DFT results

1. orthorhombic InRhO$_3$ (Pnma): DFT (r2SCAN) highest polar longitudinal frequency 691 cm-1
2. orthorhombic MgSiO$_3$ (magnesium metasilicate) (Pbcn): DFT (r2SCAN) highest polar longitudinal frequency 1148 cm-1
3. hexagonal Hg$_3$AsSe$_4$I (P6$_3$mc): r2SCAN and r2SCAN+rVV10 highest polar longitudinal frequency 273 cm-1
4. Si2(CN2)N2 (Aea2): DFT (r2SCAN) highest polar longitudinal frequency 2478 cm-1
5. PbTm2Se4 (Pnma): r2SCAN and r2SCAN+rVV10 highest polar longitudinal frequency 224 cm-1
6. zincblende boron monophosphide (F$\bar{4}$3m): DFT (r2SCAN) highest polar longitudinal frequency 823 cm-1 [measured: zone-centre LO phonon = 103.4 meV, or 834 cm⁻¹ (zincblende, 300 K, Raman)]
7. Li3VO4·6H2O (R3): DFT (r2SCAN) highest polar longitudinal frequency 3259 cm-1
8. NbSeI (R3m): r2SCAN+rVV10 and HSE06 highest polar longitudinal frequency 311 cm-1
9. trigonal AlSiCN (P3m1): DFT (r2SCAN) highest polar longitudinal frequency 981 cm-1
10. monoclinic Li$_2$C$_2$O$_4$ (dilithium oxalate) (P2$_1$/c): DFT (r2SCAN) highest polar longitudinal frequency 1785 cm-1
11. monoclinic Sr$_4$AlNbO$_8$ (P2$_1$/c): DFT (r2SCAN) highest polar longitudinal frequency 815 cm-1
12. orthorhombic CaInAlS$_4$ (Cmcm): DFT (r2SCAN) highest polar longitudinal frequency 502 cm-1